Calculated properties

With r²SCAN+SOC, we obtain for Se2S (space group C2) a SOC-induced valence-band spin splitting of 16 meV, a linear-in-k valence-band spin-splitting parameter of 0.35 eV Å and a spin splitting Δ_CB of 4 meV.
With r²SCAN+SOC, we obtain for ReMgLaO6 (space group P312) a SOC-induced valence-band spin splitting of 41 meV, a spin splitting Δ_CB of 6 meV and a spin-splitting strength α in the conduction band of 0.12 eV Å.
Calculations on HfGaRbSe3 (space group P21/m) with r²SCAN+SOC yield a SOC-induced valence-band spin splitting of 0.00 meV, a linear-in-k valence-band spin-splitting parameter of 0.00 eV Å, a spin splitting Δ_CB of 0.00 meV and a spin-splitting strength α in the conduction band of 0.00 eV Å.
With r²SCAN+SOC, we obtain for Ba2H3Cl (space group P-3m1) a SOC-induced valence-band spin splitting of 0.00 meV, a linear-in-k valence-band spin-splitting parameter of 0.00 eV Å, a spin splitting Δ_CB of 0.00 meV and a spin-splitting strength α in the conduction band of 0.00 eV Å.
With r²SCAN+SOC, we obtain for HfCeCa2N4 (space group P2/m) a SOC-induced valence-band spin splitting of 0.00 meV, a linear-in-k valence-band spin-splitting parameter of 0.00 eV Å, a spin splitting Δ_CB of 0.00 meV and a spin-splitting strength α in the conduction band of 0.00 eV Å.
Calculations on InAgFr2F6 (space group Fm-3m) with r²SCAN+SOC yield a SOC-induced valence-band spin splitting of 0.00 meV, a linear-in-k valence-band spin-splitting parameter of 0.00 eV Å, a spin splitting Δ_CB of 0.00 meV and a spin-splitting strength α in the conduction band of 0.00 eV Å.
With r²SCAN+SOC, we obtain for BaNaBS3 (space group C2/m) a SOC-induced valence-band spin splitting of 0.00 meV, a linear-in-k valence-band spin-splitting parameter of 0.00 eV Å, a spin splitting Δ_CB of 0.00 meV and a spin-splitting strength α in the conduction band of 0.00 eV Å.
With r²SCAN+SOC, we obtain for ScSrBS4 (space group P21/m) a SOC-induced valence-band spin splitting of 0.00 meV, a linear-in-k valence-band spin-splitting parameter of 0.00 eV Å, a spin splitting Δ_CB of 0.00 meV and a spin-splitting strength α in the conduction band of 0.00 eV Å.
With r²SCAN+SOC, we obtain for Sr6N3Cl2F (space group P-3m1) a SOC-induced valence-band spin splitting of 0.00 meV, a linear-in-k valence-band spin-splitting parameter of 0.00 eV Å, a spin splitting Δ_CB of 0.00 meV and a spin-splitting strength α in the conduction band of 0.00 eV Å.
With r²SCAN+SOC, we obtain for Be2As2O7 (space group C2/c) a SOC-induced valence-band spin splitting of 0.00 meV, a linear-in-k valence-band spin-splitting parameter of 0.00 eV Å, a spin splitting Δ_CB of 0.00 meV and a spin-splitting strength α in the conduction band of 0.00 eV Å.
With r²SCAN+SOC, we obtain for AgHfO5P (space group C2/c) a SOC-induced valence-band spin splitting of 0.00 meV, a linear-in-k valence-band spin-splitting parameter of 0.00 eV Å, a spin splitting Δ_CB of 0.00 meV and a spin-splitting strength α in the conduction band of 0.00 eV Å.
With r²SCAN+SOC, we obtain for BaCu4S3 (space group Pnma) a SOC-induced valence-band spin splitting of 0.00 meV, a linear-in-k valence-band spin-splitting parameter of 0.00 eV Å, a spin splitting Δ_CB of 0.00 meV and a spin-splitting strength α in the conduction band of 0.00 eV Å.
Calculations on InLaBaSe4 (space group P21/m) with r²SCAN+SOC yield a SOC-induced valence-band spin splitting of 0.00 meV, a linear-in-k valence-band spin-splitting parameter of 0.00 eV Å, a spin splitting Δ_CB of 0.00 meV and a spin-splitting strength α in the conduction band of 0.00 eV Å.
Calculations on C11H13BrN2O2 (space group P21) with r²SCAN+SOC yield a SOC-induced valence-band spin splitting of 0.00 meV and a spin splitting Δ_CB of 0.00 meV.
Calculations on Ba2Ga(OH)7 (space group C2/c) with r²SCAN+SOC yield a SOC-induced valence-band spin splitting of 0.00 meV, a linear-in-k valence-band spin-splitting parameter of 0.00 eV Å, a spin splitting Δ_CB of 0.00 meV and a spin-splitting strength α in the conduction band of 0.00 eV Å.
Calculations on SrMg2Bi2 (space group I4/mmm) with r²SCAN+SOC yield a SOC-induced valence-band spin splitting of 0.00 meV, a linear-in-k valence-band spin-splitting parameter of 0.00 eV Å, a spin splitting Δ_CB of 0.00 meV and a spin-splitting strength α in the conduction band of 0.00 eV Å.